First-principles data

Q: What does DD-r2SCAN give for a vacancy of N in wurtzite GaN [P63mc] (net spin 0 μB at charge +1 and 1 μB at charge 0) (remark: such barriers missed their lab check, and real ones can be far lower)?
A: The classical thermal barrier for hole capture from the 1D configuration-coordinate model, starting charge state 0 is 2.26 eV.